Task: estimate the r2SCAN on r2SCAN+rVV10 geometries result for a surface O atom (bonded to Si, and to Ga of the adsorbate; 0.3 Å below the adsorbate-free surface's top heavy atom) beside the adsorbed product of the step Ga-O-H* + Hf(NMe2)4 → Ga-O-Hf(NMe2)3* + HNMe2 (earlier: GaMe3 binds at O-H and loses Me as CH4, then H2O replaces the grafted group's Me with OH, releasing CH4 (twice)) on α-cristobalite SiO₂(101) slab with single (Q3) silanols at a coverage of 4.9 nm⁻² (adsorption density 0.61 nm⁻²) (remark: the product may have lower forms).
Answer: Bader atomic charge q(O) in the electronic ground state -1.49 e and q_Bader(O) with the core hole (hole charge included) -0.83 e

Task: estimate the r2SCAN on r2SCAN+rVV10 geometries result for a surface O atom (bonded to H and 2 Hf; donating an H bond to F; 0.1 Å above the adsorbate-free surface's top heavy atom) beside reacted HF (split into F (on Hf) and H (on O)) on clean monoclinic HfO₂(001) slab (adsorption density 0.95 nm⁻²) (remark: the surface is metastable, as it has a lower form; other products may be lower).
Answer: Bader atomic charge q(O) in the electronic ground state -1.36 e and q_Bader(O) with the core hole (hole charge included) -0.82 e